[r2SCAN] trigonal AlScTeO6 [P312]: B0 = 182 GPa
[r2SCAN] ScHf3N4 [Pm-3m]: ρ = 11.49 g cm⁻³, signed distance to the hull of all other phases (positive above) = 7 meV per atom, cohesive energy Ec = 7.29 eV per atom, DOS at the Fermi level = 0.26 per eV per atom